Calculated properties

Crystal  Space group  Case  Functional  Hole mass (harmonic mean over directions) [m_e]
post-aragonite CaCO$_3$  No. 59  at 8 GPa  LDA  1.305